With RPBE, we obtain for atomic O adsorbed on TiN(111), with a full layer of NH in the places of the next N (coverage 1.08 per nm²) (remark: an idealized termination; a bond of the surface opens) a min. d(O–Ti), adsorbate O to surface Ti of 1.66 Å.
Calculations on CO adsorbed on the clean C54 TiSi2(001) surface (coverage 0.64 per nm², intact) with optB88-vdW (remark: the thin slab distorts; the surface is metastable, as it has a lower form) yield a min. d(O–Ti), adsorbate O to surface Ti of 1.97 Å.
With r²SCAN+rVV10, we obtain for H2O2-adsorbed hydroxylated anatase TiO2 (001) surface, 4.7 terminal OH groups/nm² (coverage 0.78 per nm², intact) (remark: the real surface's reconstruction is left out) a min. d(O–Ti), adsorbate O to surface Ti of 2.26 Å, a shortest O-H···O hydrogen bond length, from the adsorbate's H to the acceptor of 1.88 Å, a largest O-H bond length change, adsorbed minus free molecule of 0.017 Å and a largest change in oxygen-oxygen bond length on adsorption of -0.009 Å.